a-Si50S50 by r2SCAN with HSE06's shift (remark: a learned potential made the glass) -> refractive index (1550 nm) 2.319
amorphous Ge45Te39Se16 by r2SCAN with HSE06's shift (remark: a learned potential made the glass) -> refractive index (1550 nm) 4.233